formula  symmetry  case  method  remark  principal ²⁹Si hyperfine value (smallest in size) [MHz]  principal ²⁹Si hyperfine value (middle in size) [MHz]  principal ²⁹Si hyperfine value (largest in size) [MHz]
low quartz (SiO2)  -  Ga_{Si}-Ga_{Si}, charge -1, spin 1/2, about C1 symmetry, nucleus: Si with 4 O at 1.58 to 1.63 Å, 3.62 Å from the atom with the most spin  HSE  the isotropic part lacks core polarization  0.51  1.34  1.51
4H-SiC  -  defect pair of antisite Si on the C sublattice and vanadium at the Si position, 4H polytype, charge +2, spin 1/2, on the hexagonal site of C and the hexagonal site of Si, about Cs symmetry, nucleus: Si with 4 C at 1.82 to 1.95 Å and 1 V at 2.42 Å, 2.42 Å from the atom with the most spin, mean of 2 alike  HSE  the isotropic part lacks core polarization  1.33  3.98  5.88
diamond cubic Si  Fd-3m  Bi on Si's site next to a vacancy of Si, charge -1, spin 1, about C3v symmetry, nucleus: Si with 4 Si at 2.36 Å, 3.91 Å from the atom with the most spin, mean of 3 alike  HSE  the isotropic part lacks core polarization  -7.04  -7.21  -11.4
zinc-blende SiGe  F-43m  Pt on Si's site, an ordered alloy, charge +1, spin 1/2, about C3v symmetry, nucleus: Si with 4 Ge at 2.40 Å, 7.8 Å from the atom with the most spin, mean of 3 alike  HSE  sensitive to the k-mesh; the isotropic part lacks core polarization  -3.88  -4.06  -8.79
hafnon (HfSiO4)  -  P_{Si}-V_{O}, charge 0, spin 1/2, about Cs symmetry, nucleus: Si with 4 O at 1.62 to 1.63 Å, 3.59 Å from the atom with the most spin  HSE  this charge is never the stable one; the isotropic part lacks core polarization  -38.1  -38.3  -41.5